Simulation summary

At the PBEsol+D3 level, AlBiIn₄P₄ in Cm shows an E_form of -0.16 eV atom⁻¹.